Crystal; Space group; Theory; Density ρ [g/cm³]; E_compound − E_competing phases [meV/atom]; Cohesive energy [eV per atom]; measured
AuI₃ (gold triiodide); P2₁/c; r²SCAN+rVV10; 6.29; 19; 2.07; -
huntite-type ytterbium aluminum borate; -; DFT-r2SCAN; 4.55; -10; 6.60; density = 4.574 g/cm³ (single crystal, X-ray density, X-ray diffraction)